Computed values

r²SCAN+rVV10 gives an I atom (bonded to Ti) of intact adsorbed TiI4 on CoSi₂(111) without adsorbates, its outer trilayer consisting of one Co plane between two Si planes (θ = 0.91 nm⁻²) (remark: partly dissociated, with a bond stretched by over 18%; at best metastable, as a reacted form is lower) a bond length I-Ti of 2.60 Å and a height above the adsorbate-free surface's top heavy atom of 3.6 Å.